Task: estimate the DFT-HSE06 result for NaScSi2O6 (C2/c).
Answer: calculated band gap 7.07 eV

Q: What does DFT-r2SCAN give for the (100) face of baddeleyite-type ScOF?
A: The surface formation energy is 0.86 J/m^2.